Q: What does r²SCAN give for interstitial oxygen in amorphous indium zinc oxide (In:Zn = 5:1) (at a site where it rests at charge 0 as a peroxide ion, with O bonded to Zn at 2.02 Å, Zn at 2.04 Å, In at 2.26 Å, and O bonded to In at 2.14 Å, In at 2.15 Å, Fermi level at the conduction band minimum, against ½O2) (remark: a learned potential made the glass; not checked against measurements, and a related check on crystals missed; a single hole may be bound too weakly; one site in one model; includes a lasting rearrangement of the glass)?
A: The formation energy (charge -1) is 0.18 eV.

Q: What does r²SCAN with semicore states give for an O atom (bonded to 4 Zn at 1.96 to 2.04 Å) in amorphous In-Zn-O with In:Zn = 1:1 (pristine structure from quench run 7) (remark: such values missed their lab check; a learned potential made the glass)?
A: The quadrupole coupling C_Q of ¹⁷O is -2.05 MHz.

Q: What does PBEsol ΔSCF on r²SCAN+rVV10 geometries give for an Al atom (bonded to 3 N, and to Ir of the surface) of intact adsorbed Al(NMe2)3 on pristine Ir(111) (at a coverage of 0.98/nm²) (remark: not checked against measurements)?
A: The core-level Al 2p3/2 binding-energy shift (relative to Al bonded to 3 N in gaseous Al(NMe2)3, after adding the adsorbate-free surface's work function) is -0.51 eV.

Task: estimate the LAK on r²SCAN geometries result for an O atom (bonded to 2 In and 2 Zn; 3.76 Å from the defect) at interstitial H (charge +1; as a hydroxyl; nearest metals Zn at 2.3 Å, Zn at 2.5 Å, Zn at 2.5 Å, Zn at 2.5 Å and In at 2.6 Å) in amorphous In-Zn-O with In:Zn = 1:3 (remark: such values missed their lab check; a learned potential made the glass).
Answer: quadrupole coupling C_Q of ¹⁷O -0.79 MHz

Task: estimate the LAK on r²SCAN geometries result for an O atom (bonded to 1 In, 1 Ga and 2 Zn at 1.88 to 2.17 Å) in a-InGaZnO (In:Ga:Zn = 5:1:6) (pristine structure from quench run 5) (remark: such values missed their lab check; a learned potential made the glass).
Answer: quadrupole coupling C_Q of ¹⁷O -1.71 MHz

Task: estimate the r²SCAN+rVV10 result for BCl3 adsorbed on GaN(10-10), with one OH on each top Ga and one H on each top N (coverage 1.01 per nm², reacted: split into BOHCl2 (with OH from the surface, unbound) and Cl (on Ga), 1 B-Cl bond opened) (remark: not checked against measurements; other products may be lower).
Answer: reactive adsorption energy from the gas (negative if exothermic) -1.93 eV

Q: What does HSE06 on r²SCAN geometries give for interstitial Cl at the perfect screw dislocation in Si (Fd-3m) (Burgers vector 1/2⟨110⟩, line along ⟨110⟩, core structure: glide set, reconstructed with a double period, one defect per 15.4 Å of line) (remark: the same calculation in r2SCAN missed its lab check)?
A: The binding energy to the dislocation (positive if they attract, charge +1) is 2.73 eV.

Q: What does r²SCAN give for an In atom (bonded to 5 O; 3.40 Å from the defect) at an O vacancy with one H 2.6 Å away (charge -1; as H on metal; the missing O was bonded to 3 In; the metals nearest to the vacant site are In at 1.9 Å, In at 2.2 Å, In at 2.3 Å, In at 2.9 Å and Zn at 3.2 Å) in a-InGaZnO (In:Ga:Zn = 10:1:1) (remark: not checked against measurements; a learned potential made the glass; it may ionize in a larger cell; metals trap two of the electrons, and in HSE06 such forms are almost never as stable as charge +1; without the cell's charged background, about 0.2 eV higher per unit of positive charge; with the core hole its sign may differ)?
A: The initial-state In 1s binding-energy shift (relative to its element's mean in the defect-free film) is 0.22 eV and the initial-state In 1s binding-energy shift (relative to the same atom without the defect) is 0.09 eV.